First-principles data

OH-terminated α-cristobalite SiO2(101) with 4.9 single Si-OH groups per nm², band of the antisymmetric Si-H stretch of SiH2 bonded to I and O (one mode per cell) at the reacting site after the step O-H* + SiH2I2 → O-SiH2I* + HI, slab model with a cell area of 1.6 nm² | rev-vdW-DF2 (remark: such values missed their lab check in r2SCAN+rVV10; the product may have lower forms) | harm. freq.: 2209 cm⁻¹
β-Si3N4(0001) surface terminated with 6.0 NH2 and 6.0 NH per nm², band of the scissor of CH2 bonded to two C (one mode per cell) at the reacting site after the step N-H* + Si(nPr)Cl3 → N-Si(nPr)Cl2* + HCl, slab model with a cell area of 1.5 nm² | r2SCAN+rVV10 (remark: such values missed their lab check in r2SCAN+rVV10; the product may have lower forms) | harm. freq.: 1467 cm⁻¹
Si, Se–O defect pair (Se_Si–O_i), charge 0, Cs symmetry, local vibrational mode: the highest of 2, an asymmetric Si-O-Si stretch | RPBE at r2SCAN's lattice | harmonic frequency calculated in the 64-atom host supercell with one k-point: 1060 cm⁻¹
monoclinic HfO2, C incorporated on the O sublattice (C_O), charge -2, at a 4-fold site of O, C1 symmetry, local vibrational mode: the only one | r²SCAN (remark: its lab check passed, but had no case like this; may lie within the host's longitudinal optical band) | harm. freq.: 864 cm⁻¹ | harmonic vibrational wavenumber after ¹²C → ¹³C isotopic substitution of the defect's C: 838 cm⁻¹